compound; space group; system; functional; remark; result
L12 Pt3Ti; No. 221; Rh(Pt) center, 1 of 24 replaced; HSE06; doubtful: it includes the strain energy of another functional's geometry; substitutional energy -0.19 eV
BaPtGaPbGe; Aem2; -; PBEsol; -; bulk modulus B 68 GPa
Rh2CeGe2; No. 139; (100) face, 6.2 Å thick film; PBEsol; -; "N(E) within ~0.2 eV of EF 2.178 states/eV per atom; spin polarization ratio near the Fermi energy 61.48 %; maximum atom-resolved spin moment 0.916 μ_B"
Ca2Pt3PdAl4; P-4m2; -; r2SCAN; -; N(E) within ~0.4 eV of EF 0.460 states/eV per atom
AuCrTe2; R-3m; (10-10) surface, 3.4 Å film; PBEsol+DMFT; -; "long-time d-shell moment in the paramagnet (maximum over sites) 4.101 μ_B; largest instantaneous d-shell magnetic moment 4.223 μ_B"
Mo2WS3Te3; No. 8; two-dimensional crystal, 1L; HISS; -; calculated band gap 1.64 eV
ZnHgCd2S4; No. 25; V(Cd)^0 center, cell size N_atoms = 32; AK13; -; "calculated widest band gap in the vicinity of the Fermi level 2.229 eV; calculated occupied-unoccupied gap 0.000 eV"
Ag2ClF2; No. 70; (001) face, 7.1 Å thick film; optB88-vdW; -; calculated band gap 0.00 eV
BaRb2O2; No. 12; N(O) center, 1 of 14 replaced; vdW-DF-cx; doubtful: it includes the strain energy of another functional's geometry; substitutional energy 5.39 eV
Al4GaIn3As8; No. 6; B(Al) center (site 2 of 4), dopant: B, 25%; HSE06; -; "calculated widest band gap in the vicinity of the Fermi level 1.077 eV; calculated occupied-unoccupied gap 1.077 eV"
NbHf2Sb; No. 123; -; HSE06; -; "N(E) within ~0.4 eV of EF 0.495 states/eV per atom; Hill-averaged shear modulus GH 76.77 GPa; VRH Young's modulus 193.9 GPa; elastic constant C11 218.9 GPa; elastic constant C12 110.0 GPa; elastic constant C13 76.35 GPa"
PtRu; No. 123; (110) face, 9.5 Å thick film; vdW-DF-cx; -; N(E) within ~0.2 eV of EF 1.439 states/eV per atom
PtCa2O4; No. 55; (100) face, 8.6 Å thick film; vdW-DF-C09; -; electron affinity 3.46 eV
Ni5Pt6Si; No. 65; (010) face, 17.3 Å thick film; PET-OMat-S (machine-learned potential); -; γ_surf 2.06 J m⁻²
TiFeP; P-62m; (10-10) surface, 20.4 Å film; r2SCAN; doubtful; "N(E) within ~0.2 eV of EF 0.545 states/eV per atom; spin polarization ratio near the Fermi energy -12.42 %; maximum atom-resolved spin moment 2.748 μ_B"
CoNb2Si2; No. 12; -; r2SCAN+rVV10; -; cell volume per atom 14.0 Å³/atom